compound	symmetry	method	mean on site force constant (Ca) [N/m]	mean on site force constant (Ir) [N/m]	mean on site force constant (O) [N/m]
CaIr2O6	Pnma	r²SCAN	122	549	205